First-principles data

r2SCAN+rVV10 gives the Re-on-Mo substitutional defect in suspended monolayer 2H-MoS$_{2}$ subjected to 4% equibiaxial tension (remark: depends on the cell's size; not checked against measurements) a formation energy for charge state q = 0, with μ_Re from hexagonal close-packed Re and μ_Mo from body-centered cubic Mo of 1.65 eV. HSE06 hybrid DFT predicts that OH at an selenium site in freestanding monolayer 2H-WSe$_{2}$ (remark: a lower bound, as the guest's own compounds aren't counted; not checked against measurements) has a formation energy of the neutral defect under W-rich conditions, with O from O$_{2}$ gas and H from H$_{2}$ gas of -0.84 eV and a formation energy of the neutral defect under Se-rich conditions, with O from O$_{2}$ gas and H from H$_{2}$ gas of 0.13 eV. rev-vdW-DF2 gives vacancy–substitutional complex V_S–Ta_W in a freestanding 2H-WS$_{2}$ sheet (remark: not checked against measurements) a formation energy when neutral (from bcc Ta, bcc W and α-S) of 2.49 eV.